- TiTaSn, (001)-oriented film, about 7 Å thick, with aluminum in place of the outermost tin: optB86b-vdW electron work function 4.49 eV
- (010)-oriented VNi2Ge surface (P2_1/m), 3.8 Å thick: HSE electron work function 4.60 eV